Computed values

[r2SCAN-L] trigonal InAl₅As₃P₃ (space group P3m1, #156): V/N = 22.4 Å³/atom
[DFT (LDA)] hexagonal CdTi₅ (space group P6̄m2, #187), external pressure of 10 GPa: V/N = 15.6 Å³/atom
[DFT (LDA)] Pt2CdB (space group P-3m1): V/N = 13.9 Å³/atom
[DFT-r2SCAN] tetragonal Mg₂La₂Pd (space group I4/mmm, #139): V/N = 27.3 Å³/atom